| compound | system | theory | remark | segregation energy at the most stable site, relative to a substitutional site in bulk Mo (negative = favorable segregation) [eV] |
|---|---|---|---|---|
| Li at the Σ9 (114)[1-10] symmetric tilt grain boundary in bcc Mo | one solute atom per 0.84 nm² | PBEsol | the same calculation in r2SCAN missed its lab check | -0.56 |